First-principles data

Task: estimate the PBE result for BaCaYAsO6 (space group No. 216) (remark: doubtful).
Answer: calculated band gap 3.41 eV

Q: What does r2SCAN give for Pb2ZrTiO6 (PZT 50/50) (space group No. 99) (uniaxial [100] strain of +2%)?
A: The calculated band gap is 2.12 eV.

Q: What does vdW-DF-cx give for SnGeSe4 (space group P2/m) (-3% biaxial strain in the (100) plane)?
A: The calculated band gap is 0.00 eV.

Task: estimate the PBEsol result for 15R-zinc(II) sulfide (R3m (form 2) before relaxation).
Answer: calculated band gap 2.11 eV
In experiments on ZnS (phase not stated), the band gap is 3.68 eV (bulk, approximate value).

Q: What does HSE06@PBE give for alpha-lithium metaaluminate (uniaxial [1-100] strain of +2.4%)?
A: The calculated band gap is 7.65 eV.

Task: estimate the PBE result for YSeH (space group No. 187) ((0001)-plane biaxial strain: +0.5%).
Answer: calculated band gap 1.46 eV

Task: estimate the HSE06 result for CaTiO3 (calcium titanium oxide) (space group No. 148).
Answer: calculated band gap 5.42 eV
Measurements on CaTiO3 (Pnma) find a band gap of 3.4 eV (n-type).

Task: estimate the GW (G0W0@PBEsol) result for MoSTe (space group No. 160).
Answer: calculated band gap 0.64 eV